Computed values

Neutral hydrogen at an interstitial site in alpha-tin(II) sulfide (space group Pnma) (32-atom cell, S-rich) was studied in PET-OMat-S (machine-learned potential) (remark: doubtful: it includes the strain energy of another functional's geometry), where its formation energy E$_{f}$ equals 0.79 eV.
Within DFT (PBE), a neutral Sn-on-Si antisite in SnSiO4 (space group P21) (24-atom cell) is found to have an average outward breathing displacement of the defect's nearest neighbours of 0.316 Å and a maximum change in position of a host atom of 0.358 Å.
ordered KI$_{0.75}$Cl$_{0.25}$ (space group Im$\bar{3}$m) was studied in DFT (r2SCAN), where its frequency of the highest optical mode at Γ in the computed cell equals 116.4 cm^-1, its VRH Poisson's ratio equals 0.284, its polycrystalline longitudinal sound velocity equals 2.845 km s⁻¹, its aggregate shear-wave velocity V$_{S}$ equals 1.562 km s⁻¹ and its Debye temperature from elastic wave velocities equals 155.8 K.
the ordered Ta$_{0.5}$Nb$_{0.5}$N (100) surface (space group Imm2) (4.4 Å film) was studied in WC, where its WF equals 3.67 eV.
Experiment gives the (10-10) surface of Ru (P63/mmc) a work function of 4.6 eV (single crystal, (10-10) face, recommended from several methods). Within DFT (PBE), the hcp ruthenium metal (10$\bar{1}$0) surface (9.4 Å film) is found to have a WF of 4.76 eV.
Within DFT (PBE), a (11$\bar{2}$0) surface slab of bismuth antimonide (BiSb) (about 9 Å thick, with Sn for the outermost Sb) is found to have a DOS within ~0.2 eV of E$_{F}$ of 0.469 states/eV per atom.
A neutral S vacancy (site 2 of 2) in NaS (space group P31m) (36-atom cell) was studied in HSE06@PBE, where its calculated maximum gap around the Fermi energy equals 2.244 eV and its calculated ε(lowest unoccupied) − ε(highest occupied) equals 2.244 eV.
Al2 In1 N1 P2 (space group Pm) was studied in TPSS (remark: doubtful: it includes the strain energy of another functional's geometry), where its formation enthalpy equals -0.46 eV/atom.
A neutral aluminum vacancy in indium aluminum oxide (InAlO$_{3}$) (space group P6$_{3}$/mmc) (30-atom cell) was studied in DFT-LDA, where its calculated maximum gap around the Fermi energy equals 2.053 eV and its calculated ε(lowest unoccupied) − ε(highest occupied) equals 0.000 eV.
The (100) surface of tetragonal LaVO4 (space group I41/amd) (7.5 Å film) was studied in DFT (PBE), where its mean NN distance equals 1.836 Å, its separation of the film's two opposite outermost atomic planes equals 6.271 Å and its minimum interatomic distance equals 1.671 Å.
Within SevenNet-0 (machine-learned potential), the (111) surface plane of cuprite (dicopper oxide) (10.0 Å film) is found to have a surface energy of 0.70 J/m².
Within mBJ, lithium iron titanium oxide (LiFeTiO$_{4}$) (space group C2) is found to have a highest spin magnetic moment among all atomic sites of 4.028 μ_B.
Within PW91, the intermetallic Au$_{3}$Cd (111) surface (space group Pm$\bar{3}$m) (4.9 Å film) (remark: doubtful: it includes the strain energy of another functional's geometry) is found to have a surface energy of 0.59 J/m².
Within DFT (PBEsol), Al3 As1 In1 Sb3 (space group R3m) is found to have an electron effective mass m* of 0.14 m0.
Within r2SCAN+rVV10, a 2D form of hafnium chloronitride (HfNCl) (space group Pmmn) (1 layer) is found to have an IP of 6.42 eV.
Within DFT (PBE), F2 H1 Sc1 (space group P4/mmm) is found to have a lattice constant a of 4.050 Å and a c-axis lattice parameter of 3.915 Å.